hexagonal HfAuGa (P-62m) | MACE-MPA-0 (machine-learned potential) | lowest optical phonon frequency at Γ (imaginary shown as negative) 54.49 1/cm
rhombohedral AuAlS2 (R3m) | LDA | lowest optical phonon frequency at Γ (imaginary shown as negative) -75.95 1/cm | optical absorption threshold at 10 per micron 1.987 eV | optical reflectivity at a wavelength of 589 nm 39.11 % | n(589 nm) 4.232 | extinction coefficient κ (λ = 589 nm) 0.654 | n(193 nm) 2.479
hexagonal HfNi7 (P-6m2) | MACE-MPA-0 (machine-learned potential) | lowest optical phonon frequency at Γ (imaginary shown as negative) 87.75 1/cm
triclinic C10H8N2S (P-1), at 4.5 GPa | HSE06+D3(BJ) | lowest optical phonon frequency at Γ (imaginary shown as negative) 82.28 1/cm
monoclinic ZnCdS4 (P2_1/c) | GGA-PBEsol | lowest optical phonon frequency at Γ (imaginary shown as negative) 52.72 1/cm | average high-frequency dielectric constant 8.672 | zero-frequency electronic refractive index (directional average) 2.945
Mn3FeCo4 (P4/mmm) | PET-OMat-S (machine-learned potential) | lowest optical phonon frequency at Γ (imaginary shown as negative) 108.1 1/cm
SnF4 (C2/c), at 2 GPa | r2SCAN+D3(BJ) | lowest optical phonon frequency at Γ (imaginary shown as negative) 123.4 1/cm
tetragonal Cd2NF (I4_1/amd) | SevenNet-l3i5 (machine-learned potential) | lowest optical phonon frequency at Γ (imaginary shown as negative) 29.33 1/cm
trigonal MnHgSSe (P3m1) | MACE-MPA-0 (machine-learned potential) (remark: not the ground state) | lowest optical phonon frequency at Γ (imaginary shown as negative) 29.18 1/cm
tetragonal yttrium tantalate (YTaO4) (P-4m2), at 7.5 GPa | GGA-PBEsol | lowest optical phonon frequency at Γ (imaginary shown as negative) -137.8 1/cm
tetragonal La2CuIrAs2O2 (P-4m2) | MACE-MPA-0 (machine-learned potential) | lowest optical phonon frequency at Γ (imaginary shown as negative) 29.84 1/cm
orthorhombic BaAg2HfSe4 (I222) | GGA-PBEsol | lowest optical phonon frequency at Γ (imaginary shown as negative) 22.51 1/cm
NiPtCu6 (P4/mmm) | EAM (force field) | lowest optical phonon frequency at Γ (imaginary shown as negative) 96.76 1/cm
tetragonal TiVO4 (I-4m2) | MACE-MPA-0 (machine-learned potential) | lowest optical phonon frequency at Γ (imaginary shown as negative) 26.83 1/cm
C10H6B2F4N4 (C2/m), at 2 GPa | r2SCAN+D3(BJ) | lowest optical phonon frequency at Γ (imaginary shown as negative) 83.63 1/cm
tetragonal ScPt2Zn2 (P4/mmm) | GGA-PBEsol | lowest optical phonon frequency at Γ (imaginary shown as negative) 70.96 1/cm
rhombohedral Ta2CoNiSi2 (R-3m) | PET-OMat-S (machine-learned potential) | lowest optical phonon frequency at Γ (imaginary shown as negative) 121.5 1/cm
orthorhombic Cr5Ge (Cmmm) | SevenNet-l3i5 (machine-learned potential) | lowest optical phonon frequency at Γ (imaginary shown as negative) 122.6 1/cm
rhombohedral MgSn2Sb2 (R-3m) | HSE | lowest optical phonon frequency at Γ (imaginary shown as negative) 55.32 1/cm
rhombohedral YFe2NiGa4 (R-3m) | SevenNet-l3i5 (machine-learned potential) | lowest optical phonon frequency at Γ (imaginary shown as negative) 81.70 1/cm
ScCu2Ni2In (P-4m2) | PET-OMat-S (machine-learned potential) | lowest optical phonon frequency at Γ (imaginary shown as negative) 74.29 1/cm
CaLi2SiTe4 (I-42m) | GGA-PBEsol | lowest optical phonon frequency at Γ (imaginary shown as negative) 51.15 1/cm
KIrO2 (P-3m1) | GGA-PBEsol | lowest optical phonon frequency at Γ (imaginary shown as negative) 73.86 1/cm | average high-frequency dielectric constant 5.915 | zero-frequency electronic refractive index (directional average) 2.432
rhombohedral potassium oxide (K2O) (R-3m) | SevenNet-0 (machine-learned potential) | lowest optical phonon frequency at Γ (imaginary shown as negative) 48.92 1/cm
tetragonal WRu3FeSi5 (P4mm) | GGA-PBEsol | lowest optical phonon frequency at Γ (imaginary shown as negative) 68.11 1/cm
cubic NiPtPdCu (F-43m) | HSE | lowest optical phonon frequency at Γ (imaginary shown as negative) -160.1 1/cm
SrCaCuP2 (Cmc21) | PET-MAD-S 1.6 (machine-learned potential) | lowest optical phonon frequency at Γ (imaginary shown as negative) 71.10 1/cm
rhombohedral IrCo3Pt (R3m) | SevenNet-l3i5 (machine-learned potential) | lowest optical phonon frequency at Γ (imaginary shown as negative) 47.47 1/cm
rhombohedral As2SeTe2 (R-3m) | LDA | lowest optical phonon frequency at Γ (imaginary shown as negative) 56.66 1/cm
hexagonal Pu2Fe (P-62m) | PET-OMat-S (machine-learned potential) | lowest optical phonon frequency at Γ (imaginary shown as negative) 11.52 1/cm
rhombohedral Pb3MgSe4 (R-3m) | GFN1-xTB (tight binding) | lowest optical phonon frequency at Γ (imaginary shown as negative) -25.73 1/cm
triclinic C5H7N11O6 (P-1), at 1 GPa | rVV10 | lowest optical phonon frequency at Γ (imaginary shown as negative) 47.72 1/cm